Calculated properties

Calculations on hexagonal Al2 Rh1 Ti1 [No. 187] (on the lattice of TiAgAl2) with BEEF-vdW (remark: without LO-TO splitting) yield a highest Γ-point phonon frequency of 265 1/cm.
With DFT-HSE06, we obtain for rhombohedral Br2 Fr1 K1 [No. 166] (on the lattice of FrKI2) an avg. NN distance r_NN of 3.719 Å and an average distance from the Br site to its 6 nearest neighbors of 3.778 Å.
With DFT-PBEsol, we obtain for SiGe4C [P3m1] (at 4.5 GPa) (remark: without LO-TO splitting) a highest Γ-point phonon frequency of 657 1/cm.
With DFT-HSE06, we obtain for tetragonal Cs2 Se4 Tl1 V1 [No. 121] (-2.25% uniaxial strain along [110]) a calculated lowest direct bandgap of 2.555 eV.
With DFT-PBEsol, we obtain for Sc4AlIn3O12 [P-1] a Debye characteristic temperature from elastic data of 512.1 K.
Calculations on K2NiF4-type dirubidium manganese tetrafluoride with DFT-r2SCAN (remark: not the ground state) yield a cell volume per atom of 17.7 Å^3/atom.
With PBEsol on HSE06 bands with spin–orbit coupling, we obtain for monoclinic Al1 In1 N4 Sc2 [No. 6] (+0.5% biaxial strain in the (010) plane) a directionally averaged electron mobility at room temperature of 405.4 cm²/(V s), an average electron mobility in the strained plane at room temperature of 352.9 cm²/(V s), a 300 K electron mobility, perpendicular to the plane of strain of 510.4 cm²/(V s), an isotropically averaged hole mobility (T = 300 K) of 13.51 cm²/(V s), an in-plane averaged hole mobility μ_h (strained plane, T = 300 K) of 18.62 cm²/(V s) and a mobility of holes along the normal to the strained plane at room temperature of 3.299 cm²/(V s).
Calculations on rhombohedral Al1 As1 In1 P1 [No. 160] (at 1 GPa) with TPSSh yield a calculated electronic band gap of 2.02 eV.
Calculations on trigonal Al2 Mg2 Se1 Te4 [No. 164] with vdW-DF (remark: without LO-TO splitting) yield a highest Γ-point phonon frequency of 387 1/cm.
With PET-OMAD-S+D3(BJ) (machine-learned potential), we obtain for metacinnabar (mercury(II) sulfide) (+3% biaxial strain in the (001) plane, other dimensions held) a lowest zone-centre optic mode frequency (negative when imaginary) of 151.2 1/cm.
With DFT-PBEsol, we obtain for hexagonal C2 N3 V2 W3 [No. 187] (remark: doubtful) a ρ_ph(300 K) along c of 152.4 μΩ-cm.
With DFT-r2SCAN, we obtain for monoclinic Be1 Cd1 Se2 [No. 8] (at 1.5 GPa) a first-shell Cd bond distance (max.) of 2.625 Å and a volumetric strain of -2.271 %.
Calculations on trigonal Ga1 In6 N8 Sc1 [No. 156] with DFT-PBEsol (remark: doubtful: the gap is so narrow that the bands may be inverted) yield a harmonic mean of the directional hole effective masses of 0.189 m0.
Calculations on orthorhombic B1 F1 Te1 [No. 38] with r2SCAN+D3(BJ) yield an average electron effective mass of 0.53 m0.
With DFT-r2SCAN, we obtain for hexagonal O4 Si1 Sn1 [No. 173] a harmonic mean of the directional hole effective masses of 3.035 m0 and a max. Γ phonon freq. (computed cell) of 1154 1/cm.
With r2SCAN+rVV10, we obtain for trigonal Br6 Ca1 Cs2 Mn1 [No. 164] an average electron effective mass of 1.56 m0.